Calculated properties

Crystal; Space group; System; Functional; Largest moment of an atom by PBEsol+U+V [μB]
CrO2H; R3m; -; PBEsol+U+V (U and V by linear response); 2.47
FeRbF3; P4/mmm; element: Fe; PBEsol+U+V (U and V by linear response); 3.42
CoCsO2; I-42d; element: Co; PBEsol+U+V (U and V by linear response); 2.70
spinel MnLi2Cl4; -; element: Mn; PBEsol+U+V (U and V by linear response); 4.37
Co3As2O6; I-43m; element: Co; PBEsol+U+V (U and V by linear response); 2.50
FeP2O4F4; C2; -; PBEsol+U+V (U and V by linear response); 3.36
Mn2BeCs2Te4; P4_2/nnm; element: Mn; PBEsol+U+V (U and V by linear response); 4.46
Cs2AgF6; I4/mmm; element: Ag; PBEsol+U+V (U and V by linear response); 0.34